Calculated properties

Calculations on the breaking of the Si-Ge bond in a cluster model of SiGe, Si(SiH3)2(OH)-GeH3, on reaction with OH⁻ in the aqueous phase (3 further explicit waters, etchant at 1 mol/L, associative path) with ωB97M-V/C-PCM//B3LYP-D4 (remark: this method missed its lab check) yield a relative Gibbs energy of the pre-reactive complex (25 °C, separated reactants as zero) of -20.2 kJ/mol, a Gibbs free energy of the first transition state (Si-O bond formation and H transfer) relative to the separated reactants at 25 °C of 30.9 kJ/mol, a Gibbs free energy at 25 °C of adduct intermediate Int1 referenced to the infinitely separated reactants of -8.3 kJ/mol, a second-intermediate free energy referenced to the free reactants (bond broken, entering group bonded to the centre, 25 °C) of -32.1 kJ/mol, a ΔG‡ for H transfer via TS3 measured from the separated reactants at 25 °C of -12.1 kJ/mol and a ΔG of the product complex vs. separated reactants (25 °C) of -82.1 kJ/mol.